Calculated properties

Within r²SCAN, RbSnGe₂As₃ in Pnma (temperature: 300) is found to have a lattice thermal conductivity κL in the c direction at 300 K from the phonon BTE with the r2SCAN functional of 0.33 W/(m K).
Within r2SCAN+rVV10, erbium chloride in C2/m (remark: 4f moments left out) is found to have a magnetization M of 0.00 μB/atom.